DFT results

formula  symmetry  system  functional  remark  result
HfGe₂  Fddd  -  SOGGA  -  E_f -0.6 eV atom⁻¹
Ga₂Al₂N₃As  P3m1  biaxial ε∥ = +3%, (0001) plane  rMS-RPBEl  -  cell volume per atom 14 Å^3/atom
delafossite PdCoO₂  -  -  TM  -  cell volume per atom 10 Å^3/atom
Hf₂MoSiC₄  P3m1  [11̄00] axis strained uniaxially by +2.25%  r²SCAN  -  average lateral strain -0.637 %
ordered Rb₂S₀.₅Se₀.₅  P4/mmm  biaxial ε∥ = -1%, (001) plane  r²SCAN  without LO-TO splitting  highest Γ-point phonon frequency 163 1/cm
SrAuGe₃  I4mm  -  GGA-PBEsol  -  cell volume per atom 21 Å^3/atom
AgAuBr2Cl2  P-1  -  DFT-LDA  doubtful: it includes the strain energy of another functional's geometry  E_f -0.5 eV atom⁻¹
CaLaAsTe  R3m  -  WC  -  electron effective mass 0.35 mₑ
Ag₃Cd  Pm3̄m  -  WC  -  cell volume per atom 18 Å^3/atom
Ba₃PtAu₂P₃  R32  -  HSE  -  cell volume per atom 25 Å^3/atom
Ta₂Ga  I4/mmm  -  PET-OMAD-S (machine-learned potential)  -  cell volume per atom 17 Å^3/atom
Cr7Al2  P-3m1  -  GGA-PBEsol  without LO-TO splitting  highest Γ-point phonon frequency 405 1/cm
Cs₂KNaOAt₂  Immm  -  DFT-LDA  doubtful  directionally averaged hole effective mass (harmonic mean) 2.118 mₑ
In₂AsPSe₈  P1  -  r2SCAN+D3(BJ)  doubtful  mean electronic dielectric constant ε∞ 6.844; static refractive index n(0) averaged over directions 2.616
Al₄CO₄  Cmc2₁  (001)-plane biaxial strain: +1%, cell clamped out of plane  r²SCAN  -  E(ε) − E(0) 2.577 meV/atom; mean in-plane stress (negative in compression) 3.277 GPa
PdPtAgGa  I4/mmm  -  HISS  -  cell volume per atom 15 Å^3/atom